According to rev-vdW-DF2, H-precovered Ir(211) (9.1 H per nm²) with adsorbed H2 (supercell area of 1.09 nm²) has a hydrogen–hydrogen bond length in the adsorbate of 0.75 angstrom.